Simulation summary

With DFT (r2SCAN), we obtain for the (010) face of titanium tin oxide (TiSnO<sub>4</sub>) [Cmmm] (13.4 Å slab) a computed direct band gap of 2.204 eV. With PET-MAD-S 1.6 (machine-learned potential), we obtain for intermetallic BaSrBi [I4/mmm] a second-order elastic constant C<sub>44</sub> of 19.05 GPa, a Poisson's ratio (Hill) of 0.189, a polycrystalline P-wave velocity of 2.889 km s⁻¹, an isotropic aggregate V<sub>S</sub> of 1.789 km s⁻¹ and a Debye temperature from elastic wave velocities of 169.8 K. Calculations on the (100) surface of MgAg3 [I4/mmm] (4.1 Å film) with PW91 (remark: doubtful: it includes the strain energy of another functional's geometry) yield a specific surface energy of 0.87 J/m². With DFT (PBEsol), we obtain for the (001) face of niobium iridium silicide (NbIrSi) [Pnma] (14.5 Å slab) a density of states N(E) averaged over approximately E<sub>F</sub> ± 0.2 eV of 0.649 states/eV per atom.